DFT results

SnBi2Se4 (space group R-3m) / r²SCAN+rVV10 / computed SOC-corrected minimum direct gap 0.10 eV